ωB97M-V/SMD//B3LYP-D4 predicts that the aqueous cleavage of the Ti-O bond of Ti(OH)3-OTi(OH)3 (a cluster model of TiO2) by HBr (3 further explicit waters, etchant at 1 mol/L, its parts already together, a path on which the metal first binds the new group) (remark: this method missed its lab check; rough, as its top isn't a saddle; the metal has fewer neighbors than in many solids, so may react far more easily than its film; the metal may hold too few waters; ωB97M-V's barriers on metals are below measured ones; forms with a further bridge, which can be much lower, were left out) has a log10 of the reaction rate per bond in 1/s from the Eyring equation at 25 °C with the preassociated etchant complex at 1 M of 3.6.